Calculations on Ta₅S₈ in C2/m with r²SCAN+D3(BJ) yield a lattice constant a of 25.41 Å, a lattice constant b of 3.253 Å, a lattice constant c of 5.745 Å, a density of 8.305 g/cm³, a mean distance to the nearest neighbour of 2.448 Å and a β of the conventional cell of 102.1 °. Calculations on C₁₀H₆As₄O₄ in Fmmm with r²SCAN+D3(BJ) yield a longest distance from H to its first shell of neighbours of 1.076 Å.